GGA-PBE gives ScAlN2 [P3m1, trigonal] a ΔE_f of -1.41 eV per atom.
PET-OMAD-S (machine-learned potential) gives Ga3Sb2As [I-4m2, tetragonal] a volume of 26.5 Å³/atom.
PET-OMAD-S (machine-learned potential) gives CaAl2Ge2 [P-3m1, trigonal] a ΔE_f of -0.41 eV per atom.
GGA-PBE predicts that RuRhAgCu [F-43m, cubic] has a magnetization M of 0.31 μ_B/atom.